compound	symmetry	case	functional	shear modulus (Hill average) [GPa]	Young's modulus (Hill average) [GPa]	elastic constant C11 [GPa]	elastic constant C12 [GPa]	elastic constant C44 [GPa]	Poisson's ratio (Hill average)
PtInSn	F-43m	-	PET-MAD-S 1.6 (machine-learned potential)	28.73	77.49	121.1	67.28	30.03	0.348
lutetium zinc sulfide Lu2ZnS4	Fd-3m, #227	lattice fixed to that of Lu2CdS4	MACE-MPA-0 (machine-learned potential)	28.92	71.96	79.80	30.40	32.13	0.244